First-principles data

With HSE06 hybrid DFT, we obtain for the zinc interstitial (Znᵢ) in 4H-silicon carbide (P6₃mc) (at the energy minimum of the migration path) (remark: not checked against measurements) a lowest principal value of the defect elastic dipole, q = +2, Fermi energy at the valence-band maximum (expansion positive) of 12.1 eV, a median eigenvalue of Pij for q = +2 and EF = Ev (positive = lattice expansion) of 20.7 eV and a largest principal value of the elastic dipole tensor in charge state +2 with the Fermi level at the VBM (positive for lattice expansion) of 20.7 eV. Calculations on As on C's site next to a vacancy of C in C (Fd-3m) (in the lowest form on its migration path) with DFT (PBEsol) (remark: depends on the cell's size; a rival form or path lies close; the same calculation in r2SCAN missed its lab check) yield a lowest principal value of the defect elastic dipole, q = -1, Fermi energy at the valence-band maximum (expansion positive) of -18.4 eV, a median eigenvalue of Pij for q = -1 and EF = Ev (positive = lattice expansion) of 30.2 eV and a largest principal value of the elastic dipole tensor in charge state -1 with the Fermi level at the VBM (positive for lattice expansion) of 30.2 eV. Calculations on a magnesium–vacancy defect pair (MgHf–VO) in ferroelectric orthorhombic hafnium oxide (lowest-energy structure taken separately for each charge) with r2SCAN meta-GGA (remark: not checked against measurements) yield a P_min (q = 0), lowest principal value of the elastic dipole tensor Pij (P > 0 for expansion) of -6.0 eV, an intermediate eigenvalue of the elastic dipole tensor in charge state 0 (positive for lattice expansion) of 2.0 eV and a highest principal component of the elastic dipole tensor, P_max (charge state 0, positive for expansion of the host) of 4.8 eV. Calculations on interstitial Ta in wurtzite GaN (P63mc) (in its lowest form at each charge) with DD-r2SCAN (remark: the same atoms are lower as another defect; not checked against measurements) yield a lowest principal value of the defect elastic dipole, q = +2, Fermi energy at the valence-band maximum (expansion positive) of 23.9 eV, a median eigenvalue of Pij for q = +2 and EF = Ev (positive = lattice expansion) of 30.6 eV and a largest principal value of the elastic dipole tensor in charge state +2 with the Fermi level at the VBM (positive for lattice expansion) of 32.9 eV. With DD-r2SCAN, we obtain for substitutional bismuth on the zirconium site (BiZr) in m-zirconia (lowest-energy structure taken separately for each charge) (remark: not checked against measurements) a lowest principal value of the defect elastic dipole, q = -1, Fermi energy at the valence-band maximum (expansion positive) of 11.0 eV, a median eigenvalue of Pij for q = -1 and EF = Ev (positive = lattice expansion) of 15.5 eV and a largest principal value of the elastic dipole tensor in charge state -1 with the Fermi level at the VBM (positive for lattice expansion) of 18.7 eV. With HSE06 hybrid DFT, we obtain for Zn on Ga's site next to Zn on Ga's site in InGaZnO4 (P2/m) (with its cations ordered, in its lowest form at each charge) (remark: the supercell may bias an open shell's anisotropy; not checked against measurements) a lowest principal value of the defect elastic dipole, q = +1, Fermi energy at the valence-band maximum (expansion positive) of 9.6 eV, a median eigenvalue of Pij for q = +1 and EF = Ev (positive = lattice expansion) of 11.8 eV and a largest principal value of the elastic dipole tensor in charge state +1 with the Fermi level at the VBM (positive for lattice expansion) of 12.7 eV. Calculations on an oxygen divacancy (VO–VO) in β-gallium oxide (lowest-energy structure taken separately for each charge) with r2SCAN meta-GGA (remark: not checked against measurements) yield a lowest principal value of the defect elastic dipole, q = +2, Fermi energy at the valence-band maximum (expansion positive) of -6.5 eV, a median eigenvalue of Pij for q = +2 and EF = Ev (positive = lattice expansion) of -0.3 eV and a largest principal value of the elastic dipole tensor in charge state +2 with the Fermi level at the VBM (positive for lattice expansion) of 4.5 eV. With DD-r2SCAN, we obtain for substitutional tungsten on the aluminum site (WAl) in 2H-aluminum nitride (lowest-energy structure taken separately for each charge) (remark: not checked against measurements) a lowest principal value of the defect elastic dipole, q = +1, Fermi energy at the valence-band maximum (expansion positive) of 7.1 eV, a median eigenvalue of Pij for q = +1 and EF = Ev (positive = lattice expansion) of 7.1 eV and a largest principal value of the elastic dipole tensor in charge state +1 with the Fermi level at the VBM (positive for lattice expansion) of 8.2 eV. With HSE06 hybrid DFT, we obtain for the carbon interstitial (Cᵢ) in alpha-quartz germanium dioxide (at the energy minimum of the migration path) (remark: a rival form or path lies close; not checked against measurements) a P_min (q = 0), lowest principal value of the elastic dipole tensor Pij (P > 0 for expansion) of 0.6 eV, an intermediate eigenvalue of the elastic dipole tensor in charge state 0 (positive for lattice expansion) of 4.9 eV and a highest principal component of the elastic dipole tensor, P_max (charge state 0, positive for expansion of the host) of 7.4 eV. Calculations on a beryllium-site vacancy (VBe) in wurtzite beryllium oxide (P6₃mc) (lowest-energy structure taken separately for each charge) with r2SCAN meta-GGA (remark: not checked against measurements) yield a P_min (q = 0), lowest principal value of the elastic dipole tensor Pij (P > 0 for expansion) of 1.2 eV, an intermediate eigenvalue of the elastic dipole tensor in charge state 0 (positive for lattice expansion) of 2.1 eV and a highest principal component of the elastic dipole tensor, P_max (charge state 0, positive for expansion of the host) of 5.3 eV. With HSE06 hybrid DFT, we obtain for Mg on Al's site in α-Al2O3 (R-3c) (in its lowest form at each charge) (remark: the supercell may bias an open shell's anisotropy; not checked against measurements) a P_min (q = 0), lowest principal value of the elastic dipole tensor Pij (P > 0 for expansion) of 5.8 eV, an intermediate eigenvalue of the elastic dipole tensor in charge state 0 (positive for lattice expansion) of 9.8 eV and a highest principal component of the elastic dipole tensor, P_max (charge state 0, positive for expansion of the host) of 10.5 eV. With r2SCAN meta-GGA, we obtain for interstitial Al in Si2N2O (Cmc21) (in the lowest form on its migration path) (remark: not checked against measurements) a lowest principal value of the defect elastic dipole, q = +1, Fermi energy at the valence-band maximum (expansion positive) of 4.1 eV, a median eigenvalue of Pij for q = +1 and EF = Ev (positive = lattice expansion) of 10.0 eV and a largest principal value of the elastic dipole tensor in charge state +1 with the Fermi level at the VBM (positive for lattice expansion) of 10.3 eV. With HSE06 hybrid DFT, we obtain for substitutional copper on the hafnium site (CuHf) in HZO (Pc) (ordered phase of the alloy, minimum-energy defect configuration at each q) (remark: not checked against measurements) a lowest principal value of the defect elastic dipole, q = -3, Fermi energy at the valence-band maximum (expansion positive) of 4.5 eV, a median eigenvalue of Pij for q = -3 and EF = Ev (positive = lattice expansion) of 14.5 eV and a largest principal value of the elastic dipole tensor in charge state -3 with the Fermi level at the VBM (positive for lattice expansion) of 16.7 eV. With r2SCAN meta-GGA, we obtain for an oxygen-site vacancy (VO) in hexagonal lanthanum oxide (lowest-energy structure taken separately for each charge) (remark: not checked against measurements) a P_min (q = 0), lowest principal value of the elastic dipole tensor Pij (P > 0 for expansion) of 4.4 eV, an intermediate eigenvalue of the elastic dipole tensor in charge state 0 (positive for lattice expansion) of 5.7 eV and a highest principal component of the elastic dipole tensor, P_max (charge state 0, positive for expansion of the host) of 5.7 eV. With r2SCAN meta-GGA, we obtain for an aluminum–nickel defect pair (Al(Si)–Niᵢ) in diamond cubic silicon (lowest-energy structure taken separately for each charge) a P_min (q = 0), lowest principal value of the elastic dipole tensor Pij (P > 0 for expansion) of 1.6 eV, an intermediate eigenvalue of the elastic dipole tensor in charge state 0 (positive for lattice expansion) of 7.3 eV and a highest principal component of the elastic dipole tensor, P_max (charge state 0, positive for expansion of the host) of 10.6 eV. With HSE06 hybrid DFT, we obtain for a nitrogen–hydrogen defect pair (N(O)–Hᵢ) in bixbyite yttrium oxide (lowest-energy structure taken separately for each charge) (remark: the pair may not be bound; the supercell may bias an open shell's anisotropy; not checked against measurements) a lowest principal value of the defect elastic dipole, q = +3, Fermi energy at the valence-band maximum (expansion positive) of 4.4 eV, a median eigenvalue of Pij for q = +3 and EF = Ev (positive = lattice expansion) of 9.6 eV and a largest principal value of the elastic dipole tensor in charge state +3 with the Fermi level at the VBM (positive for lattice expansion) of 14.6 eV. With DD-r2SCAN, we obtain for Cu on Zn's site next to a vacancy of Zn in wurtzite ZnO (P63mc) (in its lowest form at each charge) (remark: not checked against measurements) a P_min (q = 0), lowest principal value of the elastic dipole tensor Pij (P > 0 for expansion) of 0.5 eV, an intermediate eigenvalue of the elastic dipole tensor in charge state 0 (positive for lattice expansion) of 1.7 eV and a highest principal component of the elastic dipole tensor, P_max (charge state 0, positive for expansion of the host) of 3.5 eV. Calculations on a nitrogen–silicon divacancy (VN–VSi) in beta-silicon nitride (P6₃/m) (lowest-energy structure taken separately for each charge) with DD-r2SCAN (remark: the supercell may bias an open shell's anisotropy; not checked against measurements) yield a P_min (q = 0), lowest principal value of the elastic dipole tensor Pij (P > 0 for expansion) of 5.3 eV, an intermediate eigenvalue of the elastic dipole tensor in charge state 0 (positive for lattice expansion) of 8.0 eV and a highest principal component of the elastic dipole tensor, P_max (charge state 0, positive for expansion of the host) of 16.3 eV. With r2SCAN meta-GGA, we obtain for substitutional osmium on the silicon site (OsSi) in quartz (silica) (P3₂21) (lowest-energy structure taken separately for each charge) (remark: the supercell may bias an open shell's anisotropy; not checked against measurements) a lowest principal value of the defect elastic dipole, q = -1, Fermi energy at the valence-band maximum (expansion positive) of -5.2 eV, a median eigenvalue of Pij for q = -1 and EF = Ev (positive = lattice expansion) of 7.4 eV and a largest principal value of the elastic dipole tensor in charge state -1 with the Fermi level at the VBM (positive for lattice expansion) of 11.3 eV. With r2SCAN meta-GGA, we obtain for a nitrogen–vacancy defect pair (NP–VIn) in cubic indium phosphide (F-43m) (lowest-energy structure taken separately for each charge) a lowest principal value of the defect elastic dipole, q = -3, Fermi energy at the valence-band maximum (expansion positive) of -15.9 eV, a median eigenvalue of Pij for q = -3 and EF = Ev (positive = lattice expansion) of -15.9 eV and a largest principal value of the elastic dipole tensor in charge state -3 with the Fermi level at the VBM (positive for lattice expansion) of -10.8 eV. With DFT (PBEsol), we obtain for substitutional palladium on the tantalum site (PdTa) in θ-tantalum nitride (P-6m2) (remark: not checked against measurements) an algebraically smallest eigenvalue of Pij, the elastic dipole tensor (positive if the crystal expands) of -4.4 eV, an intermediate eigenvalue of the elastic dipole tensor (positive for lattice expansion) of 4.8 eV and a highest principal component of the elastic dipole tensor, P_max (positive for expansion of the host) of 4.8 eV. With DD-r2SCAN, we obtain for interstitial H next to interstitial O in bixbyite In2O3 (Ia-3) (in its lowest form at each charge) (remark: not checked against measurements) a lowest principal value of the defect elastic dipole, q = +1, Fermi energy at the valence-band maximum (expansion positive) of 10.0 eV, a median eigenvalue of Pij for q = +1 and EF = Ev (positive = lattice expansion) of 12.7 eV and a largest principal value of the elastic dipole tensor in charge state +1 with the Fermi level at the VBM (positive for lattice expansion) of 15.9 eV. Calculations on substitutional yttrium on the nickel site (YNi) in orthorhombic nickel monosilicide (Pnma) with RPBE (remark: not checked against measurements) yield an algebraically smallest eigenvalue of Pij, the elastic dipole tensor (positive if the crystal expands) of 11.7 eV, an intermediate eigenvalue of the elastic dipole tensor (positive for lattice expansion) of 21.5 eV and a highest principal component of the elastic dipole tensor, P_max (positive for expansion of the host) of 32.3 eV. With HSE06 hybrid DFT, we obtain for the tin interstitial (Snᵢ) in germanium-I (at the energy minimum of the migration path) (remark: a rival form or path lies close; the same calculation in r2SCAN missed its lab check) a lowest principal value of the defect elastic dipole, q = +2, Fermi energy at the valence-band maximum (expansion positive) of 14.7 eV, a median eigenvalue of Pij for q = +2 and EF = Ev (positive = lattice expansion) of 15.7 eV and a largest principal value of the elastic dipole tensor in charge state +2 with the Fermi level at the VBM (positive for lattice expansion) of 16.1 eV. Calculations on the boron interstitial (Bᵢ) in zinc-blende aluminum arsenide (F-43m) (at the energy minimum of the migration path) with DFT (PBEsol) (remark: a rival form or path lies close; not checked against measurements) yield a lowest principal value of the defect elastic dipole, q = +1, Fermi energy at the valence-band maximum (expansion positive) of 5.9 eV, a median eigenvalue of Pij for q = +1 and EF = Ev (positive = lattice expansion) of 5.9 eV and a largest principal value of the elastic dipole tensor in charge state +1 with the Fermi level at the VBM (positive for lattice expansion) of 11.9 eV.